DFT results

- amorphous indium gallium zinc oxide with an atomic ratio of In:Ga:Zn = 1:1:4, Zn atom (neighbours O at 1.93, 1.95 and 2.00 Å; H at 1.76 Å; nearest metal Zn at 3.08 Å; 1.76 Å from the defect) at an O vacancy holding one H (charge +1; as H on metal; the missing O was bonded to 1 In and 3 Zn; nearest metals Zn at 1.9 Å, Zn at 1.9 Å, Zn at 1.9 Å, In at 2.4 Å and Zn at 3.4 Å): HSE06 ΔSCF on r2SCAN geometries (remark: not checked against measurements; a learned potential made the glass; without the cell's charged background, about 0.2 eV higher per unit of positive charge) ΔEB(Zn 2p) with respect to the pristine-film Zn average 0.38 eV
- tin-alloyed rutile TiO₂ containing 1 Sn in place of Ti per 16 formula units, stress-free, space group Fmmm: r2SCAN+rVV10 (remark: not checked against measurements) mean bond distance around Ti 1.955 Å, minimum first-shell bond length R_min of Ti 1.895 Å, effective coordination number (ECN) of titanium 6, greatest distance of any Ti atom from its ideal site 0.08 Å, mean bond distance around Sn 2.035 Å, minimum first-shell bond length R_min of Sn 2.034 Å
- amorphous In-Ga-Zn oxide (In:Ga:Zn = 5:1:3), O atom (bonded to 1 In, 1 Ga and 2 Zn; 3.98 Å from the defect) at interstitial H (charge -1; as a hydroxyl; nearest metals Zn at 2.4 Å, Ga at 2.5 Å, In at 2.6 Å, In at 2.7 Å and In at 2.8 Å): r²SCAN (remark: such values missed their lab check; a learned potential made the glass; metals trap two of the electrons, and in HSE06 such forms are almost never as stable as charge +1) ¹⁷O C_Q 3.29 MHz, quadrupolar asymmetry 0.79
- intermediate complex in the ligand exchange WF₆ + AlH₃ → WHF₅ + AlH₂F in the gas phase, spin multiplicity 1, containing both the breaking and the forming bonds: r2SCAN-D4//ωB97X-D3(BJ) (remark: not checked against measurements) enthalpy relative to the separated reactants at 298 K -80.4 kJ mol⁻¹
- a-InGaZnO₄ (cooling rate 270 K/ps), In atom (bonded to 5 O; 3.55 Å from the defect) at an O vacancy holding two H (charge +2; as one H on metal and a hydroxyl; the missing O was bonded to 1 In, 1 Ga and 2 Zn; nearest metals Ga at 1.8 Å, In at 2.1 Å, Zn at 2.4 Å, Zn at 2.5 Å and In at 3.5 Å): r²SCAN (remark: such values missed their lab check, which had only other elements; a learned potential made the glass) ¹¹⁵In NQCC (C_Q) 126 MHz, quadrupolar asymmetry 0.66
- thermal ALD of PtSi on Si-terminated PtSi(011) (b < a < c setting) using sequential Pt(CH₃)₂(CO)₂, SiCl₄ and H₂ pulses, doses: 10 Pa for 2 s then 100 Pa for 10 s then 100 Pa for 10 s, with 5 s purges: a mean-field microkinetic model on rev-vdW-DF2 (worse than guessing on published processes) (remark: this model missed its lab check; growth from the precursor alone may be false; the model has no sink for the precursor's carbon, so any that stays limits growth; saturation is unsure, as dense layers rebuild the surface; no growth of PtSi, with solid C favoured; that may be false, as this functional puts deposition too far uphill) net Pt loading per cycle at T = 100 °C 0.00 atoms/nm², net Si loading per cycle at T = 100 °C 0.00 atoms/nm²
- SiOCH model surface of methylated a-SiO₂ (2.8 Si-CH₃/nm², 1.4 OH/nm²), reaction O-H* + Ru(EtCp)2 → O-Ru(EtCp)* + EtCpH (Ru(EtCp)2 = bis(ethylcyclopentadienyl)ruthenium) at a full inhibitor layer of acetic acid (bound by AcOH + OH* → C2H3O2* + H2O; 0.7 per nm²), in-plane cell area 1.45 nm²: r2SCAN+rVV10 (remark: one patch of a glass that a learned potential made; the slab may have a lower form) Bader net atomic charge of the reacting O at the saddle point -1.45 e, Bader net atomic charge of the reacting H at the saddle point 0.43 e, Bader net atomic charge of the reacting Ru at the saddle point 0.80 e, Bader net atomic charge of the reacting C at the saddle point -0.19 e
- N on O's site in amorphous In-Ga oxide (In:Ga = 2:1), at an O site originally bonded to Ga at 1.90 Å, In at 2.14 Å, In at 2.20 Å, In at 2.43 Å, Fermi level at the conduction band minimum, against ½N2 and ½O2: DD-PBE0 (remark: a learned potential made the glass; not checked against measurements, and a related check on crystals missed; a single hole may be bound too weakly; one site in one model) formation energy at charge 0 4.95 eV
- reaction Ru(CH3C(O)CHC(CH2)O)(acac)2* → Ru(acac)2* + CH3C(O)CHC(CH2)O* on Ru(10-15), acac: acetylacetonate: RPBE//rev-vdW-DF2 activation energy from the adsorbed reactant 0.36 eV
- otherwise H-covered Si(110), band of the symmetric Si-Cl stretch of Cl bonded to Si (mixed with the Si-Si stretch of SiH bonded to two Cl and Si; one mode per cell) at the reacting site after the step SiH2Cl2(g) → SiHCl2* + H* (at two bonded surface atoms (bare Si and bare Si)), 1.3 nm² cell: rev-vdW-DF2 (remark: not checked against measurements; the product may have lower forms) IR intensity per cell with the field normal to the surface 27 km/mol
- gas-phase DEA reaction SnOI + e⁻ → SnO + I⁻: B2GP-PLYP-D3(BJ)//ωB97X-D3(BJ) (remark: not checked against measurements) minimum energy thermochemically required for the reaction at 0 K -2.36 eV
- Au₂Sr (space group Imma), r2SCAN-optimized geometry with lattice parameters a < b < c: LAK G/A (ballistic) across (111) 0.387 ×10¹⁵ S/m²
- gas-phase ligand exchange Cu(iPr-amd) + AlH(CH3)2 → CuH + Al(iPr-amd)(CH3)2, iPr-amd: N,N'-diisopropylacetamidinate: transition-state theory with Eckart tunneling on r2SCAN-D4//ωB97X-D3(BJ) (remark: not checked against measurements; in ωB97M-V at 300 °C it's limited by collisions, so only an upper bound; overstated, as the saddle lies below the reactants) log10(k∞/cm³ molecule⁻¹ s⁻¹) at 100 °C -9.5, log10(k∞/cm³ molecule⁻¹ s⁻¹) at 200 °C -9.4, log10(k∞/cm³ molecule⁻¹ s⁻¹) at 300 °C -9.4, log10(k∞/cm³ molecule⁻¹ s⁻¹) at 400 °C -9.4
- zinc-blende ZnS, sulfur divacancy, lowest formation energy configuration for each q: HSE06 (remark: not checked against measurements) E(0/2-) - E_VBM 2.93 eV, shift per unit pressure of the (0/-2) defect level measured from the valence band edge, ET − EV -34 meV/GPa, pressure coefficient of the (0/-2) transition level relative to the conduction band, as depth below the CBM 97 meV/GPa
- aqueous cleavage of the Si-Si bond of SiH(OSiH3)2-SiH3 (a cluster model of silicon's native oxide) by water, +3 explicit H2O, pure H2O, associative: PBE0-D3(BJ)/SMD//B3LYP-D4 (remark: this method missed its lab check; in ωB97M-V/SMD it lies below a neighboring minimum, so is no barrier from that side) relative free energy of TS3 (2 H transfers, 25 °C, isolated reactants = 0) 56.5 kJ mol⁻¹
- interstitial C at the 104° (2 3̄ 5)/(1̄ 0 1̄) asymmetric grain boundary in MnP-type NiSi, MLFF-screened site, rank 104 out of 147 counting from the most stable, areal solute concentration 0.79 atoms/nm²: r²SCAN (remark: may depend on the cell's size) d_min(C-Si) 1.89 Å, Bader charge of the C solute -1.97 e, volume of the Voronoi polyhedron around the C solute 8.6 Å³
- the gas-phase reaction TeHEt → Te + C2H6: transition-state theory on r2SCAN-D4//PBE0-D3(BJ) (remark: not checked against measurements; the products need a change of spin) lg(k∞/s⁻¹) at T = 200 °C -4.2, lg(k∞/s⁻¹) at T = 300 °C -1.2, lg(k∞/s⁻¹) at T = 400 °C 1.0
- bare Co(0001) slab, reaction EtOH → C2H5O* + H* (by C-H scission; EtOH = ethanol), cell footprint 0.84 nm², gas pressure set to 10 Pa: transition-state theory on rev-vdW-DF2//r2SCAN+rVV10 (remark: this method missed its lab check on sticking probabilities; assumes that the H is carried off) log10 of net reaction events per site per second at 150 °C, disregarding competing reactions -1.5, log10 of net reaction events per site per second at 250 °C, disregarding competing reactions -1.3, log10 of net reaction events per site per second at 350 °C, disregarding competing reactions -1.1, log10 of net reaction events per site per second at 450 °C, disregarding competing reactions -0.9
- fully OH-covered 4H-SiC(0001) with one OH on each top Si site, reaction Ru(tmm)(CO)3 → Ru(tmm)(CO)2* + CO (Ru(tmm)(CO)3 = tricarbonyl(trimethylenemethane)ruthenium), in-plane cell area 0.98 nm²: HSE06-D3(BJ)//r2SCAN+rVV10 (remark: not checked against measurements; on the hexagonally stacked one of this polytype's two terraces) ΔE_rxn (separated reactants → separated products) 1.09 eV
- Ga₂O₃ in the amorphous state, one H2 molecule, energetically preferred site in one glass model, centered 2.31 Å from the nearest atom of the unperturbed network, closest approach H–O at 2.18 Å: r2SCAN+rVV10 (remark: not checked against measurements; a learned potential made the glass; for the intact gas, which may also react with the glass; a lower site may be missing) solution energy E_sol (gas-phase reference, negative = bound) 0.26 eV, vibrational zero-point contribution to the solution energy E_sol 0.14 eV
- conversion of adsorbed MoHI₃ and adsorbed hydrogen into adsorbed MoI₃ and adsorbed H₂ on Mo(110): optB88-vdW//rev-vdW-DF2 (remark: this method puts whole depositions too far uphill; a bond is so stretched that an adsorbate may be little more than its pieces) ΔE of reaction with adsorbates at infinite separation 0.88 eV
- amorphous TiO2 with 4.1 OH per nm², reaction O-H* + Hf(NMe2)4 → O-Hf(NMe2)3* + HNMe2 (Hf(NMe2)4 = tetrakis(dimethylamido)hafnium) at a full inhibitor layer of aniline (bound by aniline + OH* → C6H6N* + H2O; 2.7 per nm²), 1.46 nm² cell: optB88-vdW//r2SCAN+rVV10 (remark: not checked against measurements; one patch of a glass that a learned potential made) transition-state energy relative to the separated reactants -1.42 eV, activation energy from the adsorbed state 1.07 eV, shift of the transition-state energy by the inhibitor, inhibited less uninhibited surface, each at its best site 0.75 eV
- the reaction MoCp2* + H* → Mo(Cp)* + CpH* on Mo/Si-terminated tetragonal MoSi2(110): harmonic transition-state theory on RPBE//rev-vdW-DF2 (remark: the saddle is only one stage's, and another may be higher; DFT didn't follow the whole path) log10(kf/s⁻¹) at 200 °C, per site at unit coverages 0.9, log10(kf/s⁻¹) at 300 °C, per site at unit coverages 3.0, log10(kf/s⁻¹) at 400 °C, per site at unit coverages 4.5, log10 of the site-normalized backward rate constant in s⁻¹ at unit coverages, 300 °C 1.3
- reaction Si(CH3)2(N(C(CH3)(NCH(CH3)2))(CH(CH3)2))* → iPr-amd* + Si(CH3)2* on Cu(111), iPr-amd: N,N'-diisopropylacetamidinate: optB88-vdW//rev-vdW-DF2 (remark: not checked against measurements) ΔE of reaction with adsorbates at infinite separation 0.43 eV
- reaction Hf(HN(CH3)2)(N(CH3)2)(NH)* → Hf(N(CH3)2)(NH)* + HN(CH3)2* on Hf/N-terminated HfN(100): rev-vdW-DF2 (remark: the program warned about an electronic state) d(Hf–N) at the transition state for the bond being cleaved 3.48 Å, imaginary frequency of the transition state (magnitude, rigid slab) 65 cm^-1, net atomic Bader charges summed over the adsorbate in the transition state -0.58 e, zero-point vibrational energy correction to the forward reaction barrier -0.05 eV
- monoclinic HfO2 (space group P21/c), Hg on Hf's site, net spin 1 μB at charge -3 and 0 μB at charge -4, in a metastable form at charge -4: HSE06 (remark: one charge is never the lowest (negative U); such values missed their lab check) reorganisation energy λ for q = -3, starting at the q = -4 equilibrium geometry 1.95 eV, reorganisation energy λ for q = -4, starting at the q = -3 equilibrium geometry 1.48 eV
- amorphous Al₂O₃ surface with an OH density of 7.2 nm⁻², reaction [C6H6N]* + Mo(PhEt)2 → [C6H6N]Mo(PhEt)* + PhEt (Mo(PhEt)2 = bis(ethylbenzene)molybdenum) at a full inhibitor layer of aniline (bound by aniline + OH* → C6H6N* + H2O; 4.5 per nm²), in-plane cell area 1.11 nm²: r2SCAN+rVV10 (remark: not checked against measurements; from a constrained structure, not a true saddle; one patch of a glass that a learned potential made; the slab has a lower form) transition-state energy relative to the separated reactants 3.59 eV
- gaseous Mn(allyl)2⁺, rearranged, cation of: bis(allyl)manganese: ωB97M-V//ωB97X-D3(BJ) spin multiplicity of the ground state 5
- acid-hydrolytic rupture of the Si–N linkage of Si(NHSiH₃)₃-NH₂ (a molecular model of silicon nitride) by H₃O⁺ in aqueous media, associative pathway, 3 additional explicit waters, etchant concentration 1 mol/L: r2SCAN-D4/SMD//B3LYP-D4 (remark: this method missed its lab check) Gibbs free energy of the reactant complex relative to the separated reactants at 25 °C -14.0 kJ mol⁻¹, relative Gibbs energy of TS1 (Si-O formation, 25 °C, separated reactants taken as zero) 17.2 kJ mol⁻¹, ΔG of the adduct intermediate with respect to the separate reactants at 25 °C 0.2 kJ mol⁻¹, free-energy change from the separated reactants to the second transition state (Si–N bond scission accompanied by hydrogen transfer) at 25 °C 13.3 kJ mol⁻¹, Gibbs free energy change from the separated reactants to the product complex at 25 °C -75.4 kJ mol⁻¹
- hexagonal BaTiS3 (space group P63/mmc), r2SCAN structure: r²SCAN (remark: its Fermi surface is small, so slight doping could change this greatly; it has a gap, or nearly one, in some functional, so may be no metal) average Fermi velocity 2.47 ×10⁵ m/s
- bulk ScF3 (space group Pm-3m), etch reaction ScF3(s) + HBr(g) → ScF2Br(g) + HF(g): rev-vdW-DF2//r2SCAN+rVV10 (remark: only r2SCAN+rVV10 has a lab check's verdict) overall energy of reaction per atom etched 3.40 eV
- reaction Ir(Cp)* → Ir* + (Cp)* on Si-terminated IrSi(011) (axes b < a < c): harmonic transition-state theory on optB88-vdW//rev-vdW-DF2 (remark: the same calculation in rev-vdW-DF2 missed its lab check on barriers; a much lower path may exist; DFT didn't follow the whole path) log10 of the rate constant of the forward reaction in s⁻¹ at 200 °C -6.3, log10 of the rate constant of the forward reaction in s⁻¹ at 300 °C -3.2, log10 of the rate constant of the forward reaction in s⁻¹ at 400 °C -0.9, log10 of the site-normalized backward rate constant in s⁻¹ at unit coverages, 300 °C 8.0